| compound | system | theory | remark | shortest bond length Hf-O [Å] | longest bond length Hf-O [Å] | bond length Hf-N [Å] | bond length Hf-N (to the adsorbate) [Å] |
|---|---|---|---|---|---|---|---|
| aminated (001)-oriented monoclinic HfO2 with surface densities of 3.8 nm⁻² for bridging NH2 and 3.8 nm⁻² for bridging OH | surface Hf atom (bonded to 5 O and N, and to N of the adsorbate; 1.1 Å below the adsorbate-free surface's top heavy atom) beside the adsorbed product of the step N-H* + Hf(NMe2)4 → N-Hf(NMe2)3* + HNMe2, adsorbed at an areal density of 0.95/nm² | r2SCAN+rVV10 | the surface is metastable, as it has a lower form; the product may have lower forms | 1.98 | 2.29 | 2.20 | 2.50 |